Calculated properties

Calculations on Sb on Si's site at the 90° Shockley partial in Si (Fd-3m) (Burgers vector 1/6⟨112⟩, line along ⟨110⟩, glide plane (111), core structure: glide set, with the double-period reconstruction, one defect per 15.4 Å of line) with DFT (r2SCAN) (remark: this method missed its lab check) yield a binding energy to the dislocation (positive = attractive) at a Fermi level 0.07 eV above the VBM of 0.30 eV and a binding energy to the dislocation (positive = attractive) at a Fermi level 0.59 eV above the VBM of 0.30 eV. With dielectric-dependent r²SCAN hybrid on r²SCAN geometries, we obtain for a vacant C site at the C-core 30° Shockley partial on the (0001) plane of silicon carbide (SiC) (P6<sub>3</sub>mc, #186) (4H polytype, Burgers vector 1/3⟨1-100⟩, line along ⟨11-20⟩, glide plane (0001), core structure: glide set, with its core atoms paired along the line, one defect per 12.3 Å of line) (remark: the same calculation in r2SCAN missed its lab check in Si) a binding energy to the dislocation (positive = attractive) for a mid-gap Fermi level, charge state 0 at the core and +2 in the bulk of 3.62 eV.